DFT results

| Formula | Symmetry | System | Theory | Remark | Result |
|---|---|---|---|---|---|
| low quartz (SiO$_2$) | - | Sn$_\text{Si}$–Vac$_\text{Si}$ center, N↑ − N↓ equivalent to 1 μB at q = -1 and 0 μB at q = -2, higher-lying local minimum at q = -2 | DD-r²SCAN | the same atoms are lower as another defect; it has rearranged away from the named sites; such values missed their lab check | E$_{em}$ for electron capture at q = -1 (vertical, if radiative) 3.15 eV; vertical absorption energy for exciting an electron from the defect at charge -2 to the conduction band 6.88 eV; vertical emission energy for radiative capture of a hole by the defect in charge state -2 3.70 eV; vertical optical ionization energy, hole to the valence band, initial charge state -1 7.43 eV |
| rutile GeO$_2$ | P4$_2$/mnm, no. 136 | Co$_\text{Ge}$, total spin moment of 1 μB in the 0 charge state and 0 μB in the -1 charge state | DD-r²SCAN | a lower electronic state was found; such values missed their lab check | E$_{em}$ for electron capture at q = 0 (vertical, if radiative) 2.71 eV; vertical absorption energy for exciting an electron from the defect at charge -1 to the conduction band 4.19 eV; vertical emission energy for radiative capture of a hole by the defect in charge state -1 0.81 eV; vertical optical ionization energy, hole to the valence band, initial charge state 0 2.29 eV |